Computed values

When a silicon-on-palladium substitution (SiPd) (site 2 of 2) in TiAl3-type Pd3In in I4/mmm (1 in 24) is calculated with BEEF-vdW, the DOS near EF (about ±0.4 eV) is 0.422 states/eV per atom. We ran BEEF-vdW on a tungsten-on-ruthenium substitution (WRu) in Ba3ZrRu2O9 in P6_3/mmc (1 in 4) and found that its DOS near EF (about ±0.4 eV) is 0.361 states/eV per atom. We ran r2SCAN on a neutral Ni-on-Pt antisite in PtNi3Al4 in I4/mmm (32-atom cell) and found that its DOS near EF (about ±0.4 eV) is 0.418 states/eV per atom. When a neutral hafnium antisite on the silver site (HfAg) in HfRh2Ag in P4/mmm (32-atom cell) is calculated with HSE06 (remark: doubtful), the DOS near EF (about ±0.4 eV) is 0.283 states/eV per atom. We ran r2SCAN on Sn4P7N in R3 and found that its DOS near EF (about ±0.4 eV) is 0.208 states/eV per atom. When Ti2Pd5 in P-1 is calculated with r2SCAN+D3(BJ), the DOS near EF (about ±0.4 eV) is 0.669 states/eV per atom. When a neutral V-on-W antisite (site 2 of 2) in WVS2Se2 in Pm (24-atom cell) is calculated with SOGGA, the DOS near EF (about ±0.4 eV) is 0.446 states/eV per atom, the spin polarisation near the Fermi level is -11.42 %, the total magnetic moment per cell is 3.16 Bohr magnetons and the maximum spin magnetic moment on a single atom is 0.727 Bohr magnetons. We ran PBEsol on a cadmium-on-silver substitution (CdAg) in AgInSe2 in R-3m (1 in 7) and found that its DOS near EF (about ±0.4 eV) is 0.284 states/eV per atom.